Simulation summary

Within r2SCAN, monoclinic CaC<sub>2</sub>N<sub>2</sub>Se<sub>2</sub> (#15) (+2.4% axial strain in the [010] direction) is found to have an average volume per atom of 19 A^3/atom.
orthorhombic Li<sub>6</sub>ZrSn intermetallic (#38) was studied in GAM, where its average volume per atom equals 20 A^3/atom.
tetragonal lead disulfide (#140) was studied in SCAN+rVV10, where its average volume per atom equals 23 A^3/atom.
tetragonal VAgGa intermetallic (#129) was studied in r2SCAN, where its ΔH<sub>f</sub> equals -0.1 eV/atom.